Calculated properties

low-density a-InGaZnO4 (ρ = 5.53 g/cm³), O atom (bonded to 2 Ga and 1 Zn; 3.85 Å from the defect) at interstitial H (charge -1; as a hydroxyl; nearest metals Ga at 2.4 Å, In at 2.6 Å, In at 2.7 Å, Ga at 2.7 Å and Ga at 2.9 Å)
functional: r²SCAN
remark: not checked against measurements; a learned potential made the glass; metals trap two of the electrons, and in HSE06 such forms are almost never as stable as charge +1; without the cell's charged background, about 0.2 eV higher per unit of positive charge; with the core hole its sign may differ
initial-state O 1s binding-energy shift (relative to its element's mean in the defect-free film): 0.50 eV
initial-state O 1s binding-energy shift (relative to the same atom without the defect): -0.02 eV